Cd6HgSeTe6 (space group R3m), neutral Te monovacancy (site 1 of 6), 42-atom cell; mBEEF; computed widest gap near the Fermi level 0.472 eV; computed gap between filled and empty levels 0.472 eV
CdHg2S3 (cadmium mercury sulfide) (space group I-4m2), neutral Cd monovacancy, 30-atom cell; r2SCAN; mean outward shift of the defect site's first shell of neighbours -0.145 Å; largest shift of a host atom 0.146 Å
Ti4C2O(001) surface (space group C2/m), 13.9 Å film; HSE06; work function 4.58 eV
RhPCl2 (space group P3m1), ultrathin sheet, 1 layer; r2SCAN+D3(BJ); cleavage energy 0.29 J/m2
Mg2Ta2O7 (magnesium tantalum oxide) (space group P-1), (010) face, 5.1 Å film; HSE06; ionization energy 7.90 eV
Li2Ga22Ge3 (lithium gallium germanide) (space group P1), far pair; r2SCAN (remark: doubtful: it includes the strain energy of another functional's geometry); interaction energy of the pair (negative for attraction) -0.282 eV
Sr2CaAu (space group Cmcm), Y substituting for Ca, 1 in 6; LAK; density of states within about 0.4 eV of the Fermi level 0.958 states/eV per atom
L12 CrPt3, Ta-on-Cr substitution, 1 in 8; LDA (remark: doubtful); net spin moment of the cell 18.95 μB
In4Ga3P3As4 (space group Cm), Sn-on-In substitution (next to 3 As and 1 P), 1 in 12; HSE06; computed widest gap near the Fermi level 0.539 eV; computed gap between filled and empty levels 0.000 eV
Pt4Ni5 intermetallic, (100)-oriented film, about 8 Å thick ({110} on the underlying cubic axes), with Cu for the outermost Ni; HSE06; computed band gap 0.00 eV
K2PdF4 (potassium tetrafluoropalladate(II)) (space group C2/m), (110) face, 5.0 Å film; LDA; ionization energy 4.51 eV
Cd3S2Se (space group Immm), neutral Se-on-S antisite, 30-atom cell; r2SCAN; mean outward shift of the defect site's first shell of neighbours 0.062 Å; largest shift of a host atom 0.066 Å